Simulation summary

| Formula | Space group | Theory | Formation energy [eV/atom] |
|---|---|---|---|
| Cd-La-Li compound Cd4LaLi | Pmma, No. 51 | PET-OMAD-S (machine-learned potential) | -0.2 |
| CsYLuBr7 (cesium yttrium lutetium bromide) | Amm2, No. 38 | r2SCAN | -2.2 |